Calculated properties

Crystal  Symmetry  Case  Method  Remark  Result  expt.
Au2FeS4Si  -  two-dimensional structure  GGA-PBEsol  -  valence band maximum below the vacuum level 4.62 eV  -
orthorhombic GeO6Si2  No. 21  -  LDA  -  volume 14.2 Å³/atom  -
Sb4Se3Te3  -  two-dimensional structure  r²SCAN  doubtful  electron affinity χ 4.32 eV  -
δ-HfN  -  +3% biaxial strain parallel to (001), zero out-of-plane strain  LDA  -  electronic DOS in a window of about ±0.2 eV centered on the Fermi energy 0.307 states/eV per atom; average band velocity magnitude at E_F 10.67 10⁵ m/s; strain energy E_s 44.59 meV atom⁻¹; ⟨σ_∥⟩ (tension positive) 19.65 GPa  -
orthorhombic Co6Ge6Y  No. 63  -  GGA-PBE  -  ΔH_f -0.34 eV/atom  -
Mg2Zn2S3Se  P3m1  +1.6% biaxial strain in the (0001) plane  SevenNet-l3i5+D3(BJ) (machine-learned potential)  -  strain energy E_s 3.673 meV atom⁻¹; ⟨σ_∥⟩ (tension positive) 1.657 GPa  -
orthorhombic B7N8Sc  No. 25  -  LDA  -  electronic DOS in a window of about ±0.4 eV centered on the Fermi energy 0.092 states/eV per atom  -
cubic AsB  No. 216  -  r²SCAN  -  length of lattice vector a 4.784 Å; ρ_calc 5.201 g/cm^3; average nearest-neighbor distance 2.071 Å  a = 4.777 Å (cubic, 298 K), density 5.22 g/cm³ (zincblende, 300 K)
tetragonal B2Hf2Ir3Pt3  No. 99  -  GGA-PBEsol  doubtful: it includes the strain energy of another functional's geometry  ΔH_f -0.61 eV/atom  -
trigonal CdMg2SeTe2  No. 156  -  PET-MAD-S 1.6 (machine-learned potential)  -  Voigt–Reuss–Hill shear modulus 14.66 GPa; Young's modulus (Voigt–Reuss–Hill average) 39.22 GPa; C11 63.05 GPa; C12 29.54 GPa; C13 26.88 GPa; C33 70.22 GPa  -
tetragonal CdS4Sn3  No. 99  -  LDA  -  ΔH_f -0.32 eV/atom  -
HfZrN2  C2/m  -  SevenNet-l3i5 (machine-learned potential)  -  volume 12.0 Å³/atom  -
cubic HfMg4N4  No. 215  -  GGA-PBE  -  ΔH_f -0.68 eV/atom  -
CdSn3O4  P4/mmm  -  MACE-MPA-0 (machine-learned potential)  -  lowest Γ-point phonon frequency excluding acoustic modes (imaginary reported as negative) -282.1 cm-1  -
monoclinic PSnTe3  No. 14  -  MACE-MPA-0 (machine-learned potential)  -  volume 32.7 Å³/atom  -
rhombohedral Ge3Sn  No. 160  sheared by +1.5% between the [0001] and [1-100] axes  PET-OMat-S (machine-learned potential)  -  strain energy E_s 0.442 meV atom⁻¹; stress in shear 0.377 GPa  -